First-principles data

Crystal; Symmetry; Theory; Lowest photon energy with direct absorption coefficient α_dir ≥ 1 μm⁻¹ [eV]; Calculated blueshift of the absorption onset from the bandgap [eV]; Lowest photon energy with direct absorption coefficient α_dir ≥ 10 μm⁻¹ [eV]; α_direct at λ = 589 nm [per μm]; Ideal solar cell efficiency η (thickness L = 0.5 μm, direct absorption) [%]
NaNb13O33; C2/m; r2SCAN shifted to the HSE06 gap; 4.25; 1.06; 4.47; 0.00; 0.0